Computed values

At the r2SCAN level, Sn2(PO4)Cl (space group Ama2) shows a C11 of 39.2 GPa, a C12 of 22.3 GPa, a C13 of 16.3 GPa, a C22 of 106 GPa, a C23 of 26.5 GPa and a C33 of 64.5 GPa. At the r2SCAN level, BeCdSi₂P₄ (space group No. 82) shows a C11 of 142 GPa, a C12 of 60.2 GPa, a C13 of 65.6 GPa, a C33 of 144 GPa, a C44 of 70.7 GPa and a C66 of 68.6 GPa. According to r2SCAN, olivine-type Mg₂SnS₄ has an RMS atomic displacement (S, a axis, 298 K) of 0.100 Å, a square root of the b-axis mean-square displacement of S at 298 K of 0.102 Å and a S c-axis RMS displacement at 298 K of 0.093 Å. At the r2SCAN level, ordered Zr₀.₂₅Ti₀.₇₅Sb₀.₅P₀.₅ (space group No. 156) shows a plasma frequency along the a axis of 2.3 eV and a plasma energy along the c axis of 1.9 eV. At the HSE06 level, YRhF6 (space group R-3) shows a high-frequency dielectric constant of 2.42, a real part of the refractive index of 1.55, an optical birefringence of 0.032, a sub-bandgap reflectance of 0.047 and an α_e of 8.98 Å³ per formula unit. At the HSE06 + SOC level, electrons in MgGa2SnAs4 (space group I-42m) shows a Seebeck coefficient at 600 K and a carrier concentration of 1e+18 cm⁻³ of -270 μV K⁻¹, a Seebeck coefficient at 600 K and a carrier concentration of 1e+19 cm⁻³ of -121 μV K⁻¹ and a Seebeck coefficient at 600 K and a carrier concentration of 1e+20 cm⁻³ of -91 μV K⁻¹. At the r2SCAN + SOC level, WO3 (space group Pnma) (remark: The undoped crystal's own electrons and holes change the coefficient by 10 μV/K or more up to 10¹⁹ per cm³ at 900 K, and the second set's often at heavier doping and lower temperature too. Those values hang on the gap, and on giving electrons and holes the same relaxation time. r2SCAN usually makes a gap too narrow. HSE06 gives these bands a gap of 1.95 eV) shows a Seebeck coefficient at zero doping and 900 K with 1/τ(E) ∝ DOS(E) of -649 μV K⁻¹. At the r2SCAN level, Cu₂SiSeS₂ (space group No. 44) shows an RMS atomic displacement (Se, a axis, 298 K) of 0.084 Å, a square root of the b-axis mean-square displacement of Se at 298 K of 0.095 Å, a Se c-axis RMS displacement at 298 K of 0.082 Å, an RMS atomic displacement (S, a axis, 298 K) of 0.097 Å, a square root of the b-axis mean-square displacement of S at 298 K of 0.087 Å and a S c-axis RMS displacement at 298 K of 0.094 Å. According to r2SCAN, BaAuZn₂Ge (space group No. 107) has a dimensionless electron–phonon coupling (EPC) strength λ of 0.47, a partial λ of the lowest three phonon branches relative to λ_tot of 48 %, a superconducting critical temperature T_c of 0.48 K, a T_c (anisotropic) of 0.51 K, a T_c^McMillan of 0.56 K and a superconducting transition temperature from the Allen–Dynes formula of 0.57 K. At the r2SCAN + SOC level, hole carriers in CaSc₂Se₄ (space group No. 10) (remark: The undoped crystal's own electrons and holes change the coefficient by 10 μV/K or more up to 10¹⁸ per cm³ at 900 K, and the second set's often at heavier doping and lower temperature too. Those values hang on the gap, and on giving electrons and holes the same relaxation time. r2SCAN usually makes a gap too narrow. HSE06 gives these bands a gap of 1.42 eV) shows a Seebeck coefficient at 600 K and a carrier concentration of 1e+18 cm⁻³ of 523 μV K⁻¹, a Seebeck coefficient at 600 K and a carrier concentration of 1e+19 cm⁻³ of 329 μV K⁻¹, a Seebeck coefficient at 600 K and a carrier concentration of 1e+20 cm⁻³ of 165 μV K⁻¹ and a Seebeck coefficient at 600 K and a carrier concentration of 1e+21 cm⁻³ of 67 μV K⁻¹. At the r2SCAN level, AlTi4N3 (space group P63/mmc) shows a phonon energy at 50% accumulation of the 77 K electrical resistivity of 27 meV. At the r2SCAN level, FeGa₂S₄ (iron thiogallate) (space group No. 121) (evaluated at temperature T = 600 K) shows a median MFP of heat-carrying phonons of 69 nm, a median heat-carrier speed of 2.7 km/s and a κ-weighted median phonon relaxation time of 22 ps. At the r2SCAN level, ZnRuTeO₆ (space group No. 102) (evaluated at temperature T = 300 K) shows a lattice thermal conductivity along the a axis of 16 W/mK, a κ_ph ∥ b of 16 W/mK and a κ_L,c of 19 W/mK. According to r2SCAN + SOC, free carriers (electrons) in Cu₂ZnSnSe₂S₂ (space group No. 42) (remark: The undoped crystal's own electrons and holes change the coefficient by 10 μV/K or more up to 10¹⁹ per cm³ at 600 K and up to 10¹⁹ at 900 K, and the second set's often at heavier doping and lower temperature too. Those values hang on the gap, and on giving electrons and holes the same relaxation time. r2SCAN usually makes a gap too narrow. HSE06 gives these bands a gap of 0.82 eV) has a peak thermoelectric power factor per relaxation time at 300 K of 3.9 ×10¹⁰ W/(m K² s), a peak thermoelectric power factor per relaxation time at 600 K of 13 ×10¹⁰ W/(m K² s) and a peak thermoelectric power factor per relaxation time at 900 K of 24 ×10¹⁰ W/(m K² s). At the r2SCAN level, IrAl3 (space group P63/mmc) shows an E_form of -0.7 eV/atom. According to r2SCAN, GaF₂ (space group No. 15) (remark: without LO-TO splitting) has a maximum zone-center phonon frequency (no LO-TO splitting) of 599 cm^-1.